Task: estimate the PBE+D3(BJ) result for TaW2MoS8 (No. 25).
Answer: N(E) within ~0.4 eV of E_F 0.218 states/eV per atom

Q: What does PBE+D3(BJ) give for Ga3NPAs (P3m1)?
A: The N(E) within ~0.4 eV of E_F is 0.081 states/eV per atom.

Task: estimate the DFT-PBE result for MoTaO4 (No. 113).
Answer: N(E) within ~0.4 eV of E_F 0.405 states/eV per atom

Q: What does DFT-PBEsol give for NiAs-type chromium antimonide?
A: The N(E) within ~0.4 eV of E_F is 0.587 states/eV per atom, the spin polarization near E_F is 34.31 % and the maximum spin magnetic moment on a single atom is 2.829 Bohr magnetons.
As measured, CrSb (P63/mmc) has an ordered moment of 2.7 μB (hexagonal, for Cr, neutron diffraction).